Relaxed structures from a DFT study of O on C's site at the intrinsic stacking fault on (111) in C (Fd-3m)

They can include metastable forms, forms that only their symmetry keeps from distorting, and reference structures, such as a clean host or a free molecule. Many lattices were held, and may come from another functional. Learned potentials proposed many of the starting structures, and made any amorphous part.

A periodic cell with the fault and a point defect at one site (263 C and 1 O atoms), relaxed in r2SCAN:
264
Lattice="7.5537 -4.3611 0 0 8.7223 0 0 0 22.6721" pbc="T T T"
C 6.296 -2.184 1.512
C 2.519 -0.003 1.512
C 5.037 -0.003 1.512
C 1.26 2.177 1.512
C 3.778 2.177 1.512
C 6.296 2.177 1.512
C 0.001 4.358 1.512
C 2.519 4.357 1.511
C 5.037 4.358 1.512
C 1.26 6.538 1.511
C 3.778 6.538 1.511
C 0.001 8.719 1.512
C 3.779 -0.731 2.025
C 6.297 -0.731 2.026
C 0.001 1.45 2.026
C 2.519 1.45 2.026
C 5.037 1.45 2.026
C 1.26 3.63 2.026
C 3.778 3.63 2.026
C 6.296 3.631 2.026
C 0.001 5.811 2.026
C 2.519 5.81 2.025
C 5.037 5.811 2.026
C 1.26 7.992 2.025
C 3.779 -0.733 3.566
C 6.297 -0.732 3.568
C 0.001 1.449 3.568
C 2.52 1.449 3.568
C 5.038 1.449 3.567
C 1.261 3.629 3.568
C 3.779 3.629 3.568
C 6.296 3.63 3.568
C 0.002 5.81 3.568
C 2.52 5.808 3.565
C 5.038 5.81 3.568
C 1.26 7.99 3.566
C 5.039 -1.459 4.081
C 1.26 0.722 4.081
C 3.779 0.721 4.08
C 6.297 0.722 4.082
C 0.003 2.902 4.083
C 2.52 2.902 4.082
C 5.037 2.902 4.082
C 1.261 5.082 4.082
C 3.779 5.082 4.081
C 6.296 5.083 4.082
C 0.001 7.263 4.081
C 2.52 7.259 4.077
C 5.039 -1.46 5.623
C 1.26 0.718 5.622
C 3.78 0.718 5.621
C 6.298 0.721 5.624
C 0.003 2.902 5.627
C 2.52 2.903 5.626
C 5.038 2.903 5.625
C 1.261 5.081 5.624
C 3.779 5.081 5.624
C 6.296 5.082 5.625
C 0.001 7.263 5.623
C 2.52 7.255 5.614
C 6.299 -2.186 6.139
C 2.52 -0.02 6.12
C 5.04 -0.006 6.137
C 1.264 2.174 6.14
C 3.778 2.175 6.137
C 6.295 2.175 6.138
C 0.003 4.355 6.141
C 2.52 4.356 6.142
C 5.037 4.356 6.14
C 1.259 6.534 6.135
C 3.78 6.533 6.135
C 0 8.716 6.138
C 6.301 -2.184 7.681
C 2.521 -0.027 7.653
C 5.041 -0.007 7.678
C 1.268 2.171 7.696
C 3.777 2.173 7.689
C 6.293 2.177 7.68
C 0.006 4.355 7.685
C 2.52 4.358 7.686
C 5.034 4.356 7.684
C 7.553 4.355 7.68
C 1.258 6.535 7.678
C 3.782 6.534 7.677
C 2.528 1.408 8.099
C 5.042 -2.91 8.195
C 3.785 -0.74 8.187
C 6.302 -0.73 8.197
C 0.007 1.447 8.198
C 5.036 1.448 8.195
C 7.551 1.452 8.195
C 1.268 3.633 8.212
C 3.771 3.634 8.21
C 6.291 3.631 8.197
C 2.519 5.814 8.195
C 1.254 7.985 8.189
O 2.542 1.251 9.649
C 5.051 -2.89 9.736
C 3.797 -0.752 9.732
C 6.304 -0.724 9.738
C 0.01 1.454 9.737
C 5.028 1.455 9.733
C 7.537 1.47 9.736
C 6.285 3.637 9.738
C 2.518 5.826 9.736
C 1.239 7.972 9.735
C 1.268 3.673 9.758
C 3.767 3.673 9.757
C 6.292 -3.63 10.257
C 5.056 -1.459 10.253
C 1.159 0.64 10.281
C 3.854 0.651 10.26
C 6.295 0.731 10.256
C 0.015 2.917 10.261
C 5.02 2.917 10.26
C 7.532 2.9 10.254
C 1.233 5.123 10.254
C 3.802 5.123 10.254
C 2.518 7.267 10.255
C 2.517 3.211 10.368
C 6.292 -3.627 11.82
C 2.517 -1.451 11.818
C 5.04 -1.449 11.819
C 1.252 0.726 11.806
C 3.776 0.729 11.802
C 6.294 0.734 11.819
C 0.002 2.916 11.821
C 5.031 2.916 11.82
C 7.547 2.911 11.82
C 2.516 2.966 11.807
C 1.248 5.103 11.82
C 3.785 5.103 11.82
C 5.037 -2.897 12.345
C 7.551 -2.899 12.339
C 1.257 -0.726 12.34
C 3.776 -0.724 12.338
C 6.294 -0.72 12.341
C 2.516 1.465 12.314
C 5.033 1.462 12.335
C 7.549 1.463 12.344
C 6.292 3.641 12.341
C 2.517 5.821 12.34
C 1.252 3.651 12.355
C 3.781 3.651 12.354
C 5.036 -2.9 13.906
C 1.257 -0.723 13.903
C 3.776 -0.722 13.902
C 6.294 -0.721 13.905
C 0.001 1.459 13.903
C 2.517 1.456 13.893
C 5.032 1.459 13.901
C 7.55 1.46 13.906
C 1.254 3.643 13.908
C 3.779 3.643 13.908
C 6.293 3.64 13.905
C 2.517 5.821 13.904
C 6.295 -3.629 14.422
C 2.517 -1.449 14.421
C 5.035 -1.448 14.422
C 7.552 -1.448 14.424
C 1.259 0.732 14.418
C 3.775 0.732 14.417
C 6.292 0.732 14.422
C 2.517 2.913 14.418
C 5.035 2.913 14.423
C 7.552 2.913 14.423
C 1.257 5.095 14.425
C 3.777 5.095 14.425
C 6.295 -3.63 15.962
C 7.552 -1.45 15.963
C 2.517 -1.449 15.962
C 5.035 -1.449 15.962
C 1.259 0.731 15.96
C 3.775 0.731 15.96
C 6.293 0.731 15.962
C 2.517 2.91 15.96
C 5.036 2.911 15.963
C 7.553 2.912 15.963
C 1.258 5.093 15.963
C 3.776 5.093 15.963
C 3.776 -2.176 16.477
C 6.294 -2.177 16.477
C 0 0.004 16.476
C 2.517 0.004 16.475
C 5.035 0.004 16.476
C 7.553 0.004 16.476
C 1.258 2.184 16.475
C 3.776 2.184 16.475
C 6.294 2.184 16.477
C 2.517 4.365 16.475
C 5.035 4.365 16.476
C 1.258 6.546 16.477
C 3.776 -2.178 18.018
C 6.294 -2.178 18.018
C 0 0.002 18.017
C 2.518 0.002 18.017
C 5.035 0.002 18.017
C 1.259 2.182 18.017
C 3.776 2.183 18.017
C 6.295 2.183 18.018
C -0.001 4.363 18.018
C 2.518 4.363 18.017
C 5.036 4.363 18.018
C 1.259 6.544 18.018
C 5.036 -2.906 18.532
C 1.259 -0.725 18.532
C 3.777 -0.725 18.532
C 6.294 -0.725 18.531
C 0 1.455 18.531
C 2.518 1.455 18.531
C 5.036 1.456 18.531
C 1.259 3.636 18.531
C 3.777 3.636 18.531
C 6.295 3.636 18.531
C 0 5.817 18.532
C 2.518 5.816 18.531
C 5.036 -2.907 20.073
C 1.259 -0.726 20.073
C 3.777 -0.726 20.073
C 6.295 -0.727 20.073
C 0 1.454 20.073
C 2.518 1.454 20.073
C 5.036 1.454 20.073
C 1.259 3.634 20.073
C 3.777 3.634 20.073
C 6.295 3.635 20.073
C 0 5.815 20.073
C 2.518 5.815 20.073
C 6.295 -3.634 20.587
C 2.518 -1.454 20.587
C 5.036 -1.454 20.587
C 1.259 0.727 20.587
C 3.777 0.727 20.587
C 6.295 0.727 20.587
C 0 2.907 20.587
C 2.518 2.907 20.587
C 5.036 2.907 20.587
C 1.259 5.088 20.587
C 3.777 5.088 20.587
C 0 7.268 20.587
C 5.037 -1.455 22.129
C 1.26 0.725 22.129
C 3.778 0.725 22.129
C 6.296 0.725 22.129
C 0.001 2.906 22.129
C 2.519 2.906 22.128
C 5.037 2.906 22.129
C 1.26 5.086 22.128
C 3.778 5.086 22.128
C 6.295 5.086 22.129
C 0.001 7.267 22.129
C 2.519 7.267 22.129
C 6.296 -2.183 22.643
C 2.519 -0.002 22.642
C 5.037 -0.002 22.642
C 1.26 2.179 22.643
C 3.778 2.178 22.643
C 6.296 2.179 22.642
C 0.001 4.359 22.642
C 2.519 4.359 22.642
C 5.037 4.359 22.642
C 1.26 6.54 22.642
C 3.778 6.54 22.642
C 0.001 8.72 22.642

A periodic cell with the fault and a point defect at one site (263 C and 1 O atoms), relaxed in r2SCAN:
264
Lattice="7.5537 -4.3611 0 0 8.7223 0 0 0 22.6721" pbc="T T T"
C 6.299 -2.185 1.515
C 2.522 -0.004 1.515
C 5.04 -0.004 1.515
C 1.263 2.176 1.515
C 3.781 2.176 1.515
C 6.299 2.177 1.514
C 0.004 4.357 1.515
C 2.521 4.357 1.515
C 5.04 4.357 1.515
C 1.263 6.538 1.515
C 3.781 6.537 1.515
C 0.004 8.718 1.515
C 3.782 -0.732 2.028
C 6.3 -0.732 2.03
C 0.005 1.449 2.029
C 2.522 1.449 2.029
C 5.041 1.449 2.028
C 1.263 3.63 2.029
C 3.781 3.63 2.028
C 6.3 3.63 2.028
C 0.005 5.81 2.029
C 2.522 5.81 2.028
C 5.04 5.81 2.029
C 1.263 7.991 2.028
C 3.784 -0.734 3.569
C 6.303 -0.733 3.573
C 0.007 1.448 3.572
C 2.524 1.448 3.571
C 5.044 1.448 3.569
C 1.266 3.628 3.572
C 3.783 3.629 3.57
C 6.302 3.63 3.569
C 0.007 5.809 3.57
C 2.524 5.808 3.569
C 5.042 5.809 3.57
C 1.265 7.99 3.57
C 5.044 -1.461 4.084
C 1.266 0.721 4.086
C 3.785 0.72 4.082
C 6.303 0.72 4.084
C 0.01 2.9 4.089
C 2.524 2.901 4.086
C 5.045 2.903 4.081
C 1.266 5.082 4.085
C 3.783 5.081 4.084
C 6.302 5.082 4.085
C 0.007 7.263 4.084
C 2.525 7.26 4.081
C 5.046 -1.462 5.626
C 1.268 0.718 5.629
C 3.788 0.718 5.621
C 6.306 0.719 5.626
C 0.012 2.899 5.635
C 2.529 2.901 5.629
C 5.049 2.903 5.62
C 1.267 5.081 5.628
C 3.785 5.08 5.626
C 6.303 5.082 5.628
C 0.009 7.263 5.626
C 2.526 7.257 5.62
C 6.306 -2.188 6.145
C 2.527 -0.017 6.128
C 5.047 -0.008 6.137
C 3.795 2.178 6.129
C 6.306 2.175 6.137
C 0.011 4.353 6.145
C 2.525 4.355 6.143
C 5.043 4.355 6.141
C 1.266 6.535 6.141
C 3.786 6.532 6.137
C 0.007 8.716 6.144
C 1.276 2.169 6.154
C 6.308 -2.188 7.688
C 2.534 -0.025 7.663
C 5.05 -0.01 7.677
C 1.284 2.164 7.717
C 3.804 2.176 7.664
C 6.307 2.176 7.677
C 0.012 4.351 7.688
C 2.524 4.356 7.687
C 5.04 4.355 7.685
C 1.264 6.538 7.685
C 3.786 6.531 7.677
C 0.006 8.717 7.687
C 2.584 1.414 8.127
C 3.791 -0.744 8.186
C 6.306 -0.735 8.199
C 0.013 1.442 8.214
C 5.056 1.448 8.186
C 1.274 3.627 8.214
C 3.777 3.632 8.203
C 6.296 3.629 8.199
C 0.006 5.81 8.198
C 2.521 5.814 8.199
C 5.042 5.81 8.198
C 1.26 7.993 8.202
O 2.697 1.346 9.593
C 5.027 -2.897 9.739
C 3.791 -0.747 9.726
C 6.298 -0.73 9.741
C 5.058 1.449 9.726
C 7.539 1.454 9.739
C 6.278 3.633 9.74
C 2.509 5.828 9.74
C 7.534 -2.919 9.756
C 1.258 3.656 9.756
C 3.767 3.663 9.751
C 1.228 7.987 9.75
C 3.853 0.681 10.212
C 5.041 -1.459 10.255
C 7.552 -1.454 10.268
C 2.507 -1.444 10.259
C 6.3 0.723 10.255
C 5.021 2.91 10.259
C 7.526 2.886 10.258
C 1.234 5.116 10.262
C 3.781 5.12 10.258
C 6.258 5.093 10.262
C 1.02 0.597 10.356
C 2.509 3.178 10.356
C 5.026 -1.449 11.82
C 7.541 -1.448 11.827
C 1.209 0.717 11.812
C 3.759 0.736 11.786
C 6.284 0.73 11.82
C 5.023 2.913 11.821
C 7.537 2.904 11.824
C 2.5 2.953 11.812
C 1.239 5.101 11.826
C 3.77 5.102 11.824
C 6.272 5.096 11.826
C 2.505 7.274 11.821
C 5.021 -2.899 12.349
C 3.763 -0.719 12.332
C 6.281 -0.721 12.344
C 2.5 1.462 12.308
C 5.021 1.459 12.331
C 7.537 1.46 12.349
C 6.281 3.639 12.344
C 2.506 5.822 12.344
C 7.53 -2.899 12.356
C 1.238 3.648 12.356
C 3.771 3.647 12.353
C 1.243 7.992 12.353
C 5.024 -2.901 13.91
C 7.54 -2.902 13.911
C 3.766 -0.719 13.901
C 6.283 -0.722 13.907
C 2.51 1.457 13.892
C 5.022 1.457 13.901
C 7.541 1.458 13.91
C 1.246 3.641 13.911
C 3.769 3.642 13.909
C 6.284 3.639 13.908
C 2.507 5.82 13.908
C 1.247 7.996 13.909
C 5.025 -1.448 14.424
C 7.542 -1.449 14.429
C 1.249 0.731 14.42
C 3.765 0.732 14.418
C 6.282 0.731 14.424
C 2.508 2.912 14.419
C 5.025 2.911 14.424
C 7.542 2.911 14.428
C 1.248 5.093 14.428
C 3.767 5.094 14.428
C 6.283 5.093 14.428
C 2.508 7.273 14.424
C 7.544 -1.45 15.966
C 2.51 -1.45 15.965
C 5.026 -1.449 15.965
C 1.252 0.731 15.962
C 3.768 0.73 15.962
C 6.285 0.73 15.965
C 2.51 2.909 15.962
C 5.028 2.909 15.965
C 7.545 2.91 15.966
C 1.251 5.092 15.966
C 3.768 5.092 15.966
C 6.286 5.091 15.966
C 6.286 -2.177 16.479
C 2.51 0.003 16.477
C 5.027 0.003 16.478
C 7.545 0.003 16.479
C 1.251 2.183 16.478
C 3.769 2.183 16.477
C 6.287 2.183 16.48
C 2.51 4.363 16.478
C 5.028 4.363 16.479
C 7.546 4.364 16.478
C 1.251 6.545 16.479
C 3.769 6.545 16.48
C 6.289 -2.179 18.021
C 2.513 0.002 18.02
C 5.03 0.002 18.02
C 7.548 0.002 18.02
C 1.254 2.182 18.02
C 3.771 2.182 18.02
C 6.289 2.182 18.021
C 2.513 4.362 18.02
C 5.03 4.362 18.021
C 7.549 4.363 18.02
C 1.254 6.544 18.021
C 3.771 6.544 18.021
C 7.549 -2.906 18.534
C 3.772 -0.725 18.534
C 6.29 -0.726 18.534
C 2.513 1.455 18.534
C 5.031 1.455 18.534
C 7.549 1.455 18.534
C 1.254 3.635 18.534
C 3.772 3.635 18.534
C 6.29 3.635 18.534
C 2.513 5.816 18.534
C 5.031 5.816 18.534
C 1.254 7.997 18.534
C 7.551 -2.908 20.076
C 3.774 -0.727 20.076
C 6.292 -0.727 20.076
C 2.515 1.453 20.076
C 5.033 1.453 20.076
C 7.551 1.453 20.076
C 1.256 3.634 20.076
C 3.774 3.634 20.076
C 6.292 3.634 20.076
C 2.515 5.814 20.076
C 5.033 5.814 20.076
C 1.257 7.995 20.076
C 5.034 -1.454 20.59
C 7.552 -1.455 20.59
C 1.257 0.726 20.59
C 3.775 0.726 20.59
C 6.293 0.726 20.59
C 2.516 2.907 20.59
C 5.034 2.907 20.59
C 7.552 2.907 20.59
C 1.257 5.087 20.59
C 3.775 5.087 20.59
C 6.293 5.087 20.59
C 2.516 7.268 20.59
C 5.037 -1.456 22.132
C 1.26 0.725 22.132
C 3.778 0.725 22.132
C 6.296 0.724 22.132
C 0.001 2.905 22.132
C 2.519 2.905 22.131
C 5.037 2.905 22.131
C 1.26 5.086 22.132
C 3.777 5.086 22.131
C 6.296 5.086 22.132
C 0.001 7.266 22.131
C 2.519 7.266 22.132
C 6.296 -2.183 22.646
C 2.519 -0.003 22.645
C 5.038 -0.003 22.646
C 1.26 2.178 22.646
C 3.778 2.178 22.645
C 6.296 2.178 22.645
C 0.002 4.358 22.646
C 2.519 4.358 22.645
C 5.037 4.358 22.645
C 1.26 6.539 22.645
C 3.778 6.539 22.645
C 0.002 8.72 22.645

A periodic cell with the fault and a point defect at one site (263 C and 1 O atoms), relaxed in r2SCAN:
264
Lattice="7.5537 -4.3611 0 0 8.7223 0 0 0 22.6721" pbc="T T T"
C 3.777 -2.174 1.514
C 6.295 -2.174 1.513
C 0.001 0.007 1.513
C 2.518 0.006 1.514
C 5.036 0.006 1.513
C 1.259 2.187 1.513
C 3.777 2.187 1.513
C 6.295 2.187 1.513
C 0 4.368 1.513
C 2.518 4.368 1.514
C 5.036 4.368 1.513
C 1.259 6.548 1.514
C 5.036 -2.9 2.027
C 1.26 -0.719 2.028
C 3.777 -0.72 2.028
C 6.294 -0.719 2.027
C 0.001 1.461 2.027
C 2.518 1.461 2.028
C 5.036 1.461 2.027
C 1.259 3.642 2.027
C 3.777 3.642 2.027
C 6.296 3.642 2.026
C 0 5.822 2.027
C 2.518 5.823 2.028
C 5.036 -2.898 3.569
C 1.26 -0.717 3.571
C 3.777 -0.717 3.571
C 6.294 -0.717 3.567
C 0 1.463 3.568
C 2.518 1.463 3.57
C 5.036 1.463 3.569
C 1.259 3.645 3.568
C 3.778 3.645 3.568
C 6.296 3.644 3.567
C 0 5.825 3.569
C 2.518 5.826 3.571
C 6.296 -3.624 4.082
C 2.518 -1.44 4.087
C 5.036 -1.444 4.084
C 7.552 -1.442 4.08
C 1.26 0.737 4.084
C 3.777 0.737 4.084
C 6.294 0.737 4.082
C 2.518 2.919 4.08
C 5.038 2.919 4.08
C 1.259 5.1 4.083
C 3.777 5.1 4.083
C 0.001 7.279 4.084
C 6.296 -3.622 5.624
C 2.518 -1.437 5.634
C 5.036 -1.442 5.627
C 7.55 -1.439 5.618
C 1.258 0.74 5.627
C 3.779 0.74 5.628
C 6.294 0.739 5.624
C 2.518 2.923 5.62
C 5.041 2.922 5.618
C 1.259 5.102 5.625
C 3.778 5.102 5.625
C 0.001 7.28 5.627
C 3.777 -2.166 6.143
C 6.295 -2.17 6.139
C 0 0.011 6.142
C 5.036 0.01 6.142
C 7.552 0.014 6.136
C 1.251 2.198 6.127
C 3.786 2.198 6.127
C 6.295 2.191 6.139
C 2.518 4.376 6.136
C 5.039 4.375 6.136
C 1.26 6.557 6.143
C 2.518 0.022 6.152
C 3.776 -2.164 7.686
C 6.297 -2.173 7.683
C 0 0.009 7.686
C 2.518 0.032 7.716
C 5.037 0.009 7.686
C 7.551 0.015 7.676
C 1.248 2.208 7.662
C 3.789 2.208 7.662
C 6.294 2.189 7.683
C 2.518 4.38 7.676
C 5.04 4.376 7.676
C 1.261 6.558 7.686
C 2.518 1.532 8.125
C 5.036 -2.898 8.196
C 1.257 -0.708 8.213
C 3.78 -0.708 8.213
C 6.297 -0.722 8.197
C 0.001 1.457 8.201
C 5.036 1.457 8.201
C 6.293 3.64 8.197
C 1.253 3.657 8.185
C 3.784 3.657 8.185
C 0.001 5.824 8.196
C 2.518 5.83 8.198
O 2.518 1.664 9.592
C 7.533 -2.928 9.749
C 6.303 -0.739 9.739
C 5.058 1.433 9.749
C 6.287 3.622 9.739
C 1.25 3.658 9.725
C 3.786 3.658 9.725
C 0.006 5.803 9.737
C 2.518 5.821 9.739
C 5.03 5.803 9.737
C 3.797 -0.737 9.755
C 1.24 7.986 9.755
C 2.518 2.998 10.21
C 2.518 -1.454 10.267
C 5.049 -1.487 10.26
C 6.326 0.716 10.257
C 0.005 2.895 10.257
C 5.032 2.895 10.258
C 7.541 2.874 10.26
C 1.259 5.097 10.253
C 3.778 5.097 10.254
C 6.264 5.077 10.257
C 1.028 0.586 10.355
C 4.009 0.586 10.355
C 5.04 -1.475 11.824
C 1.227 0.691 11.811
C 3.809 0.691 11.811
C 6.305 0.716 11.822
C 0.001 2.896 11.819
C 2.518 2.889 11.785
C 5.036 2.896 11.819
C 7.551 2.886 11.824
C 1.26 5.079 11.818
C 3.776 5.079 11.818
C 6.285 5.077 11.822
C 2.518 7.257 11.825
C 6.297 -0.739 12.343
C 2.518 1.436 12.306
C 1.26 3.62 12.33
C 3.776 3.62 12.33
C 6.293 3.622 12.343
C 0.002 5.8 12.347
C 2.518 5.802 12.342
C 5.035 5.8 12.347
C 7.545 -2.917 12.352
C 3.78 -0.75 12.354
C 5.046 1.444 12.352
C 1.256 7.973 12.354
C 7.55 -2.916 13.908
C 3.777 -0.74 13.909
C 6.296 -0.737 13.906
C 2.518 1.447 13.89
C 5.04 1.445 13.908
C 1.262 3.623 13.899
C 3.775 3.623 13.899
C 6.295 3.624 13.906
C 0.002 5.804 13.908
C 2.518 5.804 13.906
C 5.035 5.804 13.908
C 1.259 7.983 13.909
C 5.037 -1.464 14.426
C 1.259 0.718 14.418
C 3.777 0.718 14.418
C 6.297 0.717 14.426
C 0.001 2.899 14.423
C 2.518 2.897 14.416
C 5.036 2.899 14.423
C 1.26 5.077 14.422
C 3.776 5.077 14.422
C 6.293 5.078 14.426
C 0 7.258 14.426
C 2.518 7.258 14.428
C 5.037 -1.461 15.965
C 1.261 0.721 15.961
C 3.776 0.721 15.961
C 6.295 0.72 15.965
C 0.001 2.901 15.963
C 2.518 2.9 15.96
C 5.035 2.901 15.963
C 1.26 5.08 15.963
C 3.777 5.08 15.963
C 6.295 5.081 15.965
C 0 7.261 15.965
C 2.518 7.261 15.965
C 6.296 -2.187 16.478
C 2.518 -0.006 16.476
C 5.036 -0.006 16.477
C 1.26 2.175 16.476
C 3.776 2.175 16.476
C 6.295 2.175 16.478
C 0.001 4.355 16.478
C 2.518 4.354 16.477
C 5.036 4.355 16.478
C 1.259 6.535 16.478
C 3.777 6.535 16.478
C 0.001 8.717 16.477
C 6.296 -2.184 18.019
C 2.518 -0.003 18.018
C 5.036 -0.003 18.019
C 1.26 2.177 18.018
C 3.777 2.177 18.018
C 6.295 2.177 18.019
C 0 4.358 18.019
C 2.518 4.357 18.019
C 5.036 4.358 18.019
C 1.259 6.538 18.019
C 3.777 6.538 18.019
C 0.001 8.719 18.018
C 3.777 -0.73 18.533
C 6.295 -0.73 18.533
C 0.001 1.451 18.533
C 2.518 1.451 18.533
C 5.036 1.451 18.533
C 1.259 3.631 18.533
C 3.777 3.631 18.533
C 6.295 3.632 18.533
C 0 5.812 18.533
C 2.518 5.812 18.533
C 5.036 5.812 18.533
C 1.259 7.993 18.533
C 5.036 -2.908 20.075
C 1.259 -0.727 20.074
C 3.777 -0.727 20.075
C 6.295 -0.727 20.075
C 0.001 1.454 20.074
C 2.518 1.454 20.075
C 5.036 1.454 20.075
C 1.259 3.634 20.075
C 3.777 3.634 20.075
C 6.295 3.634 20.075
C 0 5.815 20.075
C 2.518 5.815 20.075
C 6.295 -3.634 20.588
C 2.518 -1.453 20.588
C 5.036 -1.453 20.588
C 1.259 0.728 20.588
C 3.777 0.728 20.588
C 6.295 0.728 20.588
C 0 2.908 20.588
C 2.518 2.908 20.589
C 5.036 2.908 20.588
C 1.259 5.089 20.589
C 3.777 5.089 20.589
C 0 7.269 20.588
C 6.295 -3.631 22.13
C 2.518 -1.45 22.13
C 5.036 -1.45 22.13
C 1.259 0.73 22.13
C 3.777 0.73 22.13
C 6.295 0.73 22.13
C 0 2.911 22.13
C 2.518 2.911 22.13
C 5.036 2.911 22.13
C 1.259 5.091 22.13
C 3.777 5.092 22.13
C 0 7.272 22.13
C 3.777 -2.176 22.644
C 6.295 -2.177 22.644
C 0.001 0.004 22.644
C 2.518 0.004 22.644
C 5.036 0.004 22.644
C 1.259 2.185 22.644
C 3.777 2.185 22.644
C 6.295 2.185 22.644
C 0 4.365 22.644
C 2.518 4.366 22.644
C 5.036 4.365 22.644
C 1.259 6.546 22.644
